Calculated properties

r2SCAN gives an O atom (bonded to 2 In and 1 Ga; 3.82 Å from the defect) at interstitial H (charge -1; as a hydroxyl; nearest metals In at 2.6 Å, In at 2.7 Å, Ga at 2.9 Å, Ga at 3.0 Å and Ga at 3.2 Å) in a-In-Ga-O (cation ratio In:Ga = 1:2) (remark: such values missed their lab check; a learned potential made the glass; metals trap two of the electrons, and in HSE06 such forms are almost never as stable as charge +1; includes a lasting rearrangement of the glass) a ¹⁷O NMR quadrupolar coupling parameter C_Q of 4.98 MHz and an electric field gradient asymmetry parameter of 0.18. one-shot HSE06 on r2SCAN+rVV10 orbitals and geometries predicts that a free-standing (111) film of 5 cation layers cut from polar orthorhombic (Pca21) Hf0.5Zr0.5O2 (polar axis c, Hf and Zr in alternate planes, with 3 NH3 taken up on each face per 45 Å² cell) (remark: not checked against measurements) has a ΔE_bulk of the parent phase relative to the m-phase (P21/c) of 66.1 meV per cation. ωB97M-V/C-PCM//B3LYP-D4 gives the aqueous cleavage of the Si-N bond of Si(OH)2-NH in the ring Si(OH)2NH(SiH2NH) (a cluster model of silicon nitride) by HF with H3O⁺ (3 further explicit waters, etchant at 1 mol/L, its parts already together, associative path) (remark: this method missed its lab check; ωB97M-V's Si-N barriers are far below those from measured etch rates) a maximum Gibbs energy rise from the reactants or any on- or off-path minimum to a later transition state at 25 °C of 3.2 kJ/mol and a log10 of the Eyring rate constant per bond (s⁻¹) at 25 °C and 1 M preassociated etchant of 12.2. harmonic transition-state theory on r2SCAN+rVV10//rev-vdW-DF2 gives the reaction cyclo[C(CHCH3)CHCH(O)CHCHCH]* + O* → cyclo[C(CHCH2)CHCH(O)CHCHCH]* + OH* on Mo(111) (remark: the same calculation in rev-vdW-DF2 missed its lab check on barriers) a 200 °C forward rate constant per site at unit coverages, log10(k/s⁻¹) of 4.5, a 300 °C forward rate constant per site at unit coverages, log10(k/s⁻¹) of 5.9, a 400 °C forward rate constant per site at unit coverages, log10(k/s⁻¹) of 7.0 and a lg(k_rev/s⁻¹) at 300 °C, site-normalised, unit coverages of 6.5. r2SCAN predicts that Fe diffusion along the Σ9 (221)[11̄0] STGB in fcc Cu (remark: this method missed its lab check) has a ΔE_seg (reference: most stable solute site in bulk Cu, negative = segregation favored) of -0.05 eV. PBE0-D3(BJ)//ωB97X-D3(BJ) predicts that the gas-phase dissociation SiH3(StBu) → SiH2(StBu) + H (remark: not checked against measurements) has a bond dissociation energy at 0 K of 3.56 eV. harmonic transition-state theory on r2SCAN+rVV10//rev-vdW-DF2 predicts that the reaction cyclo[C(CH3)CH2CH2CHCH]* → MeCpH* + H* on Rh(211) (MeCpH: 1-methylcyclopentadiene) (remark: the same calculation in rev-vdW-DF2 missed its lab check on barriers; the slab's lower magnetic state isn't used) has a log₁₀ of the forward rate constant kf (s⁻¹) at 200 °C of 11.8, a log₁₀ of the forward rate constant kf (s⁻¹) at 300 °C of 11.9, a log₁₀ of the forward rate constant kf (s⁻¹) at 400 °C of 12.0 and a lg(k_rev/s⁻¹) at 300 °C, site-normalised, unit coverages of 6.6. LC-ωPBE-D3(BJ)/SMD//B3LYP-D4 with no outer waters predicts that the aqueous conversion of [Zr(NH2O)(OH)3(H2O)2] (distorted pentagonal bipyramidal, singlet, ligand bound by 1 O on N and 1 amine N) to [Zr(NH2OH)(OH)4(H2O)] (octahedral, singlet, ligand bound by 1 O on N, protonated at amine N) (balanced by liquid water; ligand, in any protonation state: hydroxylamine) (remark: not checked against measurements) has a standard free energy change ΔG° at 25 °C of -8.0 kJ/mol. r2SCAN gives an O atom (bonded to 2 In and 1 Zn; 3.30 Å from the defect) at an O vacancy (charge +2; the missing O was bonded to 2 In and 1 Zn; nearest metals In at 2.2 Å, Ga at 2.4 Å, Zn at 2.7 Å, Ga at 3.0 Å and In at 3.0 Å) in non-crystalline InGaZnO₄ (remark: such values missed their lab check; a learned potential made the glass) a ¹⁷O NMR quadrupolar coupling parameter C_Q of 3.05 MHz and an electric field gradient asymmetry parameter of 0.37. r2SCAN+rVV10 predicts that adsorbed Co cluster of size n = 4 on Pt(111) (unreacted on the surface) (remark: this method missed its lab check) has an energy of the heaped or upright form less the flat-lying form of 0.96 eV. r2SCAN+rVV10 gives tricarbonyl(trimethylenemethane)ruthenium adsorbed on a full inhibitor layer of trimethoxy(propyl)silane (bound by Si(nPr)(OMe)3 → SiC5H13O2* + CH3O*; 1.3 per nm²), less one molecule per cell, on bare C54-TiSi2(001) (1.57 nm² cell) (remark: the slab has a lower form) a minimum C(molecule)–Si(surface) distance of 2.00 angstrom, a minimum O(molecule)–Ti(surface) distance of 2.05 angstrom, a minimum C(molecule)–Ti(surface) distance of 2.14 angstrom, a vertical position of the precursor's Ru atom relative to the topmost non-hydrogen atom of the unperturbed layer, positive above of -1.7 angstrom and a net QTAIM (Bader) charge of the adsorbed species of -2.55 e. r2SCAN+rVV10 predicts that the reaction N(g) → N(surface) on N-covered Al(111) at a coverage of 3.6 N atoms/nm², starting from the clean surface (surface unit cell of 0.83 nm²) (remark: this method missed its lab check; a rebuilt layer, which a real surface needn't reach) has a ΔEr averaged over coverage from 0 to this value of -6.50 eV. r2SCAN on r2SCAN+rVV10 geometries predicts that a C atom (bonded to 3 H and C; one of 3 alike) of intact adsorbed tBuNH2 on Ru(0001) surface with a 1/4 ML p(2×2) oxygen adlayer in hcp hollow sites (adsorbed at a surface density of 0.99 × 10¹⁴ per cm²) (remark: the hole is probably overscreened in this small cell) has a Bader charge on C in the core-hole state, including the charge of the hole of -1.12 e and a Bader electrons gained by the adsorbate upon core-hole creation (overestimates the charge transfer) of 0.26. ωB97M-V//ωB97X-D3(BJ) predicts that gaseous CrOF (name: fluorooxochromium) (remark: not checked against measurements) has an adiabatic ionisation potential (AIP) of 9.39 eV, an E(neutral) − E(anion) with both at the neutral equilibrium geometry of 1.31 eV, an adiabatic EA of 1.59 eV and a vertical photodetachment energy of the anion of 1.84 eV. rev-vdW-DF2 gives cleavage of the bond between Ti and the CH₃CH(CH₂)CH₃ ligand in Ti(CH₃CH(CH₂)CH₃)F₃* giving TiF₃* and CH₃CH(CH₂)CH₃* on Al-terminated γ-TiAl(110) (remark: this method missed its lab check) an activation energy (Ea) relative to the adsorbed reactant state of 0.96 eV. RPBE predicts that the fcc Rh(111) / ~10 Å melt-quenched TaN / fcc Rh(111) junction (lowest-energy of 3 small structures, listed bottom→top, close-packed directions aligned, lower and upper leads twinned) (remark: the same calculation in r2SCAN missed its lab check; a learned potential made the glass; the film is partly ordered) has a rigid W_sep at the weakest rigid cut of 2.78 J m-2, a relaxed work of separation at the weakest rigid cut of 2.67 J m-2, a W_sep (rigid), lower Rh to TaN of 4.80 J m-2 and an unrelaxed Wad, TaN/upper Rh of 5.48 J m-2. transition-state theory on r2SCAN+rVV10 gives the reaction O-H* + O-Si(SiCl3)Cl2* → (O)2Si(SiCl3)Cl* + HCl (later ligand exchange; following O-H* + Si2Cl6 → O-Si(SiCl3)Cl2* + HCl; the grafted Si is bonded to one O of the surface; SiCl3 = trichlorosilyl) on amorphous SiO₂ with an areal OH density of 4.1 groups/nm² (surface cell area 1.45 nm²) (remark: this method missed its lab check on barriers; may be largely strain; one patch of a glass that a learned potential made) a log10 of the rate coefficient for crossing the barrier, in s⁻¹, at 100 °C of -9.9, a log10 of the rate coefficient for crossing the barrier, in s⁻¹, at 200 °C of -5.4, a log10 of the rate coefficient for crossing the barrier, in s⁻¹, at 300 °C of -2.4 and a log10 of the rate coefficient for crossing the barrier, in s⁻¹, at 400 °C of -0.3. RPBE predicts that a substitutional titanium impurity at the aluminum site in Ni₂Al₃ (P3̄m1, #164) (Al 1a site) (remark: not checked against measurements) has a defect formation energy relative to the lowest-energy Ti site at the Ni-rich limit where a native defect becomes spontaneous of 0.23 eV, a defect formation energy relative to the lowest-energy Ti site at the Al-rich limit where a native defect becomes spontaneous of 0.83 eV and an E_f − E_f,min for Ti sites at mid-range chemical potentials of 0.53 eV. LDA on r2SCAN+rVV10 geometries predicts that a free-standing HfO₂ slab (parent phase: polar orthorhombic Pca21, orientation: (011), cation layers: 8) (polar axis along c, under -1.5% biaxial strain, 1 OH⁻ adsorbed on the positive surface and 1 H⁺ on the negative surface per 36 Å² cell) (remark: not checked against measurements; rough, as the bare film leaves this phase) has a H₂O adsorption energy per pair of charges placed on the faces, relative to the clean slab (negative if exothermic) of -1.276 eV. r2SCAN+rVV10 predicts that one Cl2 molecule in porous carbon-doped oxide (SiCOH) with a methyl-to-silicon ratio of 2:3 (Si₂₇C₁₈O₄₅H₅₄ supercell) (closest guest–host pair Cl···H at 3.04 Å, in one cell's bottleneck centred 2.9 Å from the nearest atom of the glass without the guest) (remark: not checked against measurements; the glass is a bond-switching model; for the intact gas, which may also react with the glass; what the saddle joins is unconfirmed; one of the path's saddles is unconfirmed, so the barrier may be too low; the top is approximate, as no saddle converged) has a permeation activation energy EP (maximum along the most favorable pathway through the glass, measured from the free gas) of -0.27 eV, an Ea for diffusion (highest transition state on the easiest route through the glass vs. the most stable site) of 0.16 eV and a ΔZPE (permeation barrier) of 0.01 eV. LAK on r2SCAN geometries predicts that an O atom (bonded to 2 In and 2 Zn; 2.85 Å from the defect) at an O vacancy holding two H (charge 0; as two H on metals; the missing O was bonded to 2 In, 1 Ga and 1 Zn; nearest metals Zn at 1.9 Å, In at 2.2 Å, Ga at 2.3 Å, In at 2.6 Å and Zn at 3.1 Å) in amorphous In-Ga-Zn oxide (In:Ga:Zn = 2:1:2) (remark: such values missed their lab check; a learned potential made the glass; includes a lasting rearrangement of the glass) has a ¹⁷O NMR quadrupolar coupling parameter C_Q of -1.27 MHz. r2SCAN+rVV10 predicts that the reaction Cu* + 2 Cl* + TMEDA(g) → Cu vacancy + CuCl2(TMEDA)(g) (TMEDA = tetramethylethylenediamine) at a top Cu atom (originally bonded to 4 Cl) on CuCl₂(001) surface (surface unit cell of 1.67 nm²) (remark: not checked against measurements; a lower magnetic state may exist) has an overall reaction energy, normalized per atom removed of 1.54 eV. ωB97X-D3(BJ) gives gaseous GaH(OH)⁺ (singlet, cation of: hydrido(hydroxo)gallium) a distance from central Ga to ligand H of 1.506 angstrom, a Ga–O separation of 1.692 angstrom and a ∠H–Ga–O of 173 °. r2SCAN gives wurtzite GaN with Y on 16.7% of the cation sites ((0001) film at -2% biaxial strain, one quasi-random Ga40Y8N48 cell, uniform polarization reversal through the layered hexagonal structure) a Psp (half the switching charge along c) of 129.5 μC/cm2.